At the DFT-r2SCAN level, Al3Rh2Fe(101) (P4/mmm, tetragonal) (8.3 Å film) shows a density of states within about 0.2 eV of the Fermi level of 0.388 states/eV per atom, a spin polarisation near the Fermi level of -30.15 % and a largest spin moment on one atom of 2.290 μB. At the BEEF-vdW level, ZnPtSr2(010) (P21/m, monoclinic) (6.6 Å film) shows a density of states within about 0.2 eV of the Fermi level of 0.496 states/eV per atom. According to DFT-r2SCAN, the (110) surface of FePt2Au (P4/mmm) (5.9 Å film) has a density of states within about 0.2 eV of the Fermi level of 0.662 states/eV per atom, a spin polarisation near the Fermi level of -54.96 % and a largest spin moment on one atom of 3.458 μB. According to DFT-HSE06, a (100) film of Zr2Ge (about 8 Å thick, with Sn for the outermost Ge) has a density of states within about 0.2 eV of the Fermi level of 0.863 states/eV per atom. According to TM, a 2D slab of Zr2HfSTe5 (Cm, monoclinic) (2 layers) has a density of states within about 0.2 eV of the Fermi level of 0.222 states/eV per atom. According to r²SCAN+rVV10, the (110) surface of Ni3Te2Se4 (C2/m) (10.8 Å film) has a density of states within about 0.2 eV of the Fermi level of 0.646 states/eV per atom. At the r²SCAN+D3(BJ) level, CuAg2Mg(100) (I4/mmm, tetragonal) (8.0 Å film) shows a density of states within about 0.2 eV of the Fermi level of 0.320 states/eV per atom. According to mBEEF, Al2Pd4YCa(11-20) (P-6m2, hexagonal) (10.8 Å film) has a density of states within about 0.2 eV of the Fermi level of 0.508 states/eV per atom.